Computed values

PBEsol predicts that the (100) surface plane of tetragonal LaCo₂P₂ (P4/nmm, tetragonal) (4.0 Å film) has a surface energy γ of 1.41 J m-2. HSE06 gives AgCdInS3 (Cm) a calculated minimum direct band gap of 1.263 eV.